DFT results

With r²SCAN+rVV10, we obtain for pseudomorphic Pd/W(110) a lower principal misfit strain (positive if stretched) (against its own fcc (111)) of -6.2 %, a higher principal misfit strain (positive if stretched) (against its own fcc (111)) of 14.9 % and a biaxial misfit strain (positive if stretched) (against bcc (110) at the same volume per atom) of 2.4 %.

Calculations on pseudomorphic Pt on Nb(110) with r²SCAN+rVV10 yield a lower principal misfit strain (positive if stretched) (against its own fcc (111)) of -3.1 %, a higher principal misfit strain (positive if stretched) (against its own fcc (111)) of 18.7 % and a biaxial misfit strain (positive if stretched) (against bcc (110) at the same volume per atom) of 5.7 %.

Calculations on pseudomorphic Os/Mo(110) with r²SCAN+rVV10 yield a lower principal misfit strain (positive if stretched) (against its own hcp (0001)) of -6.0 %, a higher principal misfit strain (positive if stretched) (against its own hcp (0001)) of 15.1 % and a biaxial misfit strain (positive if stretched) (against bcc (110) at the same volume per atom) of 3.7 %.

With r²SCAN+rVV10, we obtain for pseudomorphic Ti/W(110) a lower principal misfit strain (positive if stretched) (against its own hcp (0001)) of -11.8 %, a higher principal misfit strain (positive if stretched) (against its own hcp (0001)) of 8.0 % and a biaxial misfit strain (positive if stretched) (against bcc (110) at the same volume per atom) of -2.7 %.

With r²SCAN+rVV10, we obtain for pseudomorphic Pt/V(110) a lower principal misfit strain (positive if stretched) (against its own fcc (111)) of -12.5 %, a higher principal misfit strain (positive if stretched) (against its own fcc (111)) of 7.2 % and a biaxial misfit strain (positive if stretched) (against bcc (110) at the same volume per atom) of -4.5 %.